Computed values

| compound | case | theory | remark | φ_Bn at the interface where P points from the electrode into the film [eV] | electron barrier height for polarization directed toward the interface [eV] | hole Schottky barrier height with polarization pointing away from the interface [eV] | depth of the valence-band maximum below the electrode Fermi level (P toward the interface) [eV] |
|---|---|---|---|---|---|---|---|
| short-circuited Ir/PbTiO₃/Ir heterostructure (tetragonal P4mm film, all layers (001)-oriented) | 17 cation planes thick, ending in PbO, fcc Ir strained to fit the film, abrupt single-domain model | TASK on r²SCAN+rVV10 geometries | the same calculation in HSE06 missed its lab check | 1.03 | 1.19 | 1.54 | 1.37 |
| a shorted capacitor of tetragonal (P4mm) BaTiO3 (001) between Rh(001) electrodes | 16 cation planes thick, ending in TiO2 below and BaO above, fcc Rh strained to fit the film, abrupt single-domain model, polarized toward the top interface, reached by spontaneous reversal from the opposite polarity | PBEsol with a finer k-mesh on r²SCAN+rVV10 geometries | the same calculation in HSE06 missed its lab check | 0.33 | 0.62 | 1.50 | 1.21 |
| MFM capacitor at V = 0 (film: Pca21 Hf₀.₅Zr₀.₅O₂ (001), both electrodes: Mo (110)) | 8 cation planes thick, ordered alloy, bcc Mo strained to fit the film, abrupt single-domain model, polarization counted from cubic fluorite, with 1/6 O removed for each outermost cation at its top interface, polarized away from the top interface | HSE06 band edges on the r²SCAN+rVV10 line-up | this method missed its lab check | 2.11 | 1.85 | 3.66 | 3.92 |
| a shorted capacitor of wurtzite AlN (0001) between Pt(001) electrodes | 8 cation planes thick, fcc Pt strained to fit the film, abrupt single-domain model | PBEsol with a finer k-mesh on r²SCAN+rVV10 geometries | the same calculation in HSE06 missed its lab check | 2.97 | 3.10 | 1.26 | 1.13 |